Au vacancy migration in face-centered cubic Au (path: a nearest-neighbour hop) was studied in DFT (PBEsol) (remark: this method missed its lab check), where its ΔP_min, lowest principal value of the transition-state elastic dipole tensor less the orientational average of the ground-state one (P > 0 for expansion) equals 0.8 eV, its intermediate principal value of the saddle-point elastic dipole tensor relative to the orientation-averaged ground state (positive = expansive) equals 1.8 eV and its highest principal value of the activation elastic dipole tensor (saddle point minus orientation-averaged ground state, positive for expansion) equals 6.4 eV.
Within ωB97M-V//ωB97X-D3(BJ), gaseous ZrCpF (name: (cyclopentadienyl)fluorozirconium) is found to have an E(cation, optimized) − E(cation, neutral geometry) of -0.07 eV.
SiHOH adsorbed on Mo(321) was studied in optB88-vdW//rev-vdW-DF2 (remark: the same calculation in rev-vdW-DF2 missed its lab check; some starts fell apart, so it may be short-lived), where its formation energy (gas-phase references: H2O, SiH4, H2) equals -2.78 eV.
gaseous SnCl3(OCH2CF3) (name: trichloro(2,2,2-trifluoroethoxo)tin) was studied in ωB97X-D3(BJ), where its zero-point energy equals 1.410 eV.
the gas-phase ion-pair formation e⁻ + PCl2(OSiMe3) → PCl2⁻ + OSiMe3⁺ (rearranged) + e⁻ was studied in B2GP-PLYP-D3(BJ)//ωB97X-D3(BJ) (remark: not checked against measurements), where its 0 K thermochemical threshold energy equals 8.83 eV.
Ethanol adsorbed on bare C54-TiSi2(001) (1.57 nm² cell) was studied in RPBE//r²SCAN+rVV10 (remark: not checked against measurements; the slab has a lower form), where its E_ads of the molecule (negative = bound) equals -0.49 eV.
polar orthorhombic (Pca21) ZrO2 with Ti on 6.25% of the cation sites ((001) film at -1% biaxial strain, one quasi-random Zr30Ti2O64 cell) was studied in r²SCAN+rVV10, where its Ti effective coordination number equals 6.1, its mean bond length of titanium atoms equals 2.019 angstrom, its Zr effective coordination number equals 6.8, its mean bond length of zirconium atoms equals 2.137 angstrom, its O effective coordination number equals 3.4 and its mean bond length of oxygen atoms equals 2.126 angstrom.
a slab model of the orthorhombic Pca21 HfO2 (110) surface (free-standing, 5 cation layers) (polar axis along c, clean surfaces) was studied in HSE06 on r²SCAN+rVV10 geometries (remark: not checked against measurements; the k-mesh can miss a band edge), where its surface ionization potential on the side where the vacuum level lies higher equals 6.16 eV, its IE (lower-E_vac face) equals 6.06 eV, its electron affinity of the surface with the higher vacuum level equals 1.63 eV, its depth of the conduction band minimum below the lower of the two surface vacuum levels equals 1.52 eV and its theoretical bandgap energy (counting any surface states) equals 4.53 eV.